According to r²SCAN, Ba8Ga2Sn (space group C2/m) has an E_f of -0.4 eV/atom.

According to r²SCAN, NaHgIn (space group P-6m2) has an E_f of -0.3 eV/atom.

According to r²SCAN, Sn2ZnLa5 (space group #140) has an E_f of -0.6 eV/atom.

At the r²SCAN+rVV10 level, Y3Se (space group #187) shows an E_f of -0.9 eV/atom.

According to r²SCAN, BiPmBa2O6 (space group #12) has an E_f of -2.6 eV/atom.

According to r²SCAN, La3Pa2UN6 (space group C2/m) has an E_f of -1.7 eV/atom.

At the r²SCAN level, KGdO2 (space group R-3m) shows an E_f of -2.9 eV/atom.

According to r²SCAN+U, PbCoSe2O8 (space group #12) has an E_f of -1.1 eV/atom.

According to r²SCAN+U, Bi3FeCr2O12 (space group C2/c) has an E_f of -1.6 eV/atom.

At the r²SCAN+rVV10 level, VCuCaTe3 (space group #11) shows an E_f of -0.8 eV/atom.

According to r²SCAN, Al4Au3Y2Si (space group #115) has an E_f of -0.7 eV/atom.

At the r²SCAN+rVV10 level, C20H11Cl2F3N4 (space group #2) shows an E_f of -0.1 eV/atom.

At the r²SCAN+U+rVV10 level, VCu2Rb3Cl9 (space group #164) shows an E_f of -1.6 eV/atom.

At the r²SCAN level, ordered Sr0.5Ca0.5CuH3 (space group #15) shows an E_f of -0.4 eV/atom.

According to r²SCAN+rVV10, CaTl2KCl5 (space group #36) has an E_f of -1.9 eV/atom.

According to r²SCAN, Ir3RhFeB3 (space group #47) has an E_f of -0.3 eV/atom.

According to r²SCAN, Sn2V4Nb3 (space group #164) has an E_f of -0.1 eV/atom.

According to r²SCAN, PaZnF6 (space group #225) has an E_f of -3.5 eV/atom.

According to r²SCAN, MnNb2Ta (space group #139) has an E_f of 0.0 eV/atom.

At the r²SCAN level, Np2S3 (space group #62) shows an E_f of -2.2 eV/atom.

At the r²SCAN level, Pd2CuAl (space group P4/mmm) shows an E_f of -0.6 eV/atom.

At the r²SCAN level, V4Y2Si3C3 (space group #15) shows an E_f of -0.6 eV/atom.

At the r²SCAN level, Sc6Mo7 (space group R-3m) shows an E_f of 0.1 eV/atom.

At the r²SCAN level, InCo4La7Ge12 (space group #83) shows an E_f of -0.6 eV/atom.

According to r²SCAN, MnCu2TlS4 (space group #121) has an E_f of -0.5 eV/atom.

At the r²SCAN level, Fe2NiCu (space group Pmmm) shows an E_f of 0.0 eV/atom.

According to r²SCAN, PdCo4Se8 (space group #216) has an E_f of -0.3 eV/atom.

According to r²SCAN+rVV10, Cs5SbSe4Br2 (space group #38) has an E_f of -1.3 eV/atom.

At the r²SCAN level, ScPdAuZn (space group F-43m) shows an E_f of -0.7 eV/atom.

At the r²SCAN level, Zn2Au3Cu2 (space group #12) shows an E_f of -0.1 eV/atom.

According to r²SCAN+U, UCaCsCl6 (space group #163) has an E_f of -2.4 eV/atom.

At the r²SCAN level, Sn2Pd4YLa (space group #187) shows an E_f of -0.9 eV/atom.